DFT results

## Bi₂SbSe₃ (space group P-3m1)
r2SCAN+D3(BJ) results
unit cell dimension a: 4.170 Å
c-axis length: 23.53 Å

## MgO₃V (space group Cmcm), substitutional W on the vanadium site, sublattice concentration 1/8
HSE06 results
unit cell dimension a: 5.270 Å
cell parameter along the b axis: 10.13 Å
c-axis length: 5.229 Å
⟨d_NN⟩ at the dopant site: 1.732 Å
lattice volume change on a per-atom basis: 1.020 %

## RuI3, sheet
PBEsol results
unit cell dimension a: 6.786 Å
distance between the outermost atomic planes: 3.010 Å

## ε-Al₈Fe₅, substitutional Pb on the Al site (11-fold site), sublattice concentration 1/16
r²SCAN results
unit cell dimension a: 8.890 Å
average of the 11 shortest interatomic distances from the doping site: 2.786 Å
lattice volume change on a per-atom basis: 3.967 %

## MoRu₃Si₂ (space group P4/mmm)
r²SCAN results
unit cell dimension a: 2.872 Å
c-axis length: 9.498 Å
mass density: 9.654 g/cm³
mean nearest-neighbour distance: 2.520 Å
shortest interatomic distance: 2.461 Å

## stannite Cu₂Se₄SnZn, substitutional Pt on the Cu site, sublattice concentration 1/10
r²SCAN results
unit cell dimension a: 5.697 Å
c-axis length: 11.46 Å
average of the 4 shortest interatomic distances from the doping site: 2.466 Å
lattice volume change on a per-atom basis: 0.636 %

## HfSe₈Ti₂Zr (space group C2/m)
r2SCAN+D3(BJ) results
unit cell dimension a: 12.20 Å
cell parameter along the b axis: 7.322 Å
c-axis length: 8.797 Å
mass density: 5.845 g/cm³
mean nearest-neighbour distance: 2.587 Å
β angle of the conventional unit cell: 133.9 °

## zinc-blende InN, substitutional Ru on the In site, sublattice concentration 1/16
r²SCAN results
unit cell dimension a: 4.987 Å
average of the 4 shortest interatomic distances from the doping site: 1.963 Å
lattice volume change on a per-atom basis: -0.756 %

## ZrTaAg (space group P4/nmm)
r²SCAN results
unit cell dimension a: 3.424 Å
c-axis length: 9.836 Å
mass density: 10.94 g/cm³
mean nearest-neighbour distance: 2.878 Å
shortest interatomic distance: 2.845 Å

## Ni₆RuZn (space group P4/mmm)
r²SCAN results
unit cell dimension a: 3.542 Å
c-axis length: 7.071 Å

## AsIn₆P₅ (space group P-4m2), substitutional S on the P site (site 2 of 3), sublattice concentration 1/10
r²SCAN results
unit cell dimension a: 4.222 Å
c-axis length: 17.87 Å
average of the 4 shortest interatomic distances from the doping site: 2.640 Å
lattice volume change on a per-atom basis: 1.324 %

## CTi₂ (space group I4₁/amd), substitutional Ga on the Ti site, sublattice concentration 1/16
r²SCAN results
unit cell dimension a: 6.088 Å
c-axis length: 8.592 Å
average of the 3 shortest interatomic distances from the doping site: 2.217 Å
lattice volume change on a per-atom basis: -0.892 %